Computed values

Formula	Theory	Interlayer distance at the interface [Å]
Rh(111)/LiF(110) interface	r2SCAN+rVV10	2.41
TiAl(101)/baddeleyite-structured HfO2(−111) interface	r2SCAN+rVV10	1.23
Nb(110) on KBr(001) (rock salt structure)	r2SCAN+rVV10	2.30
Au(111)/Sr-terminated SrSnO3(010) interface	r2SCAN+rVV10	2.76
Ir(001)/SnO2(101) interface	r2SCAN+rVV10	1.54
Zn(0001)/MgO(110) interface	r2SCAN+rVV10	2.30
Sb(0001)/Ti-terminated PbTiO3(100) interface	r2SCAN+rVV10	2.89
Fe(110)/KBr(110) interface	r2SCAN+rVV10	2.53
Sb(0001)/CaCO3(10−14) interface	r2SCAN+rVV10	2.85
NiAl(110) on YF3(001) (β-YF3 structure)	r2SCAN+rVV10	1.97
TiN(001)/ZnO(11−20) interface	r2SCAN+rVV10	2.03
W(110)/LaScO3(100) interface	r2SCAN+rVV10	1.61
CuZn(110)/TiO2-terminated SrTiO3(001) interface	r2SCAN+rVV10	2.49
Tl(0001)/rutile-structured TiO2(100) interface	r2SCAN+rVV10	2.51
W(110) on In2O3(110) (bixbyite structure)	r2SCAN+rVV10	1.31
Sn(100)/CeO2(110) interface	r2SCAN+rVV10	2.60
Re(0001)/Nb2O5(100) interface	r2SCAN+rVV10	1.46
Ni(111)/LaOCl(001) interface	r2SCAN+rVV10	2.18
Cr(110)/LaAlO3(10−14) interface	r2SCAN+rVV10	1.48
Ir(111)/MgO(001) interface	r2SCAN+rVV10	2.62
Re(0001)/MgWO4(010) interface	r2SCAN+rVV10	2.17
Ni(111) on Bi2O3(−101) (bismite structure)	r2SCAN+rVV10	2.06
Fe(110)/Y2SiO5(001) interface	r2SCAN+rVV10	1.56
Co(0001)/Li3PO4(110) interface	r2SCAN+rVV10	2.49